First-principles data

Task: estimate the PBEsol result for ordered Ta0.25Nb0.75 (space group Pm-3n) (in the unit cell of TaMo3).
Answer: electronic DOS in a window of about ±0.2 eV centered on the Fermi energy 1.282 states/eV per atom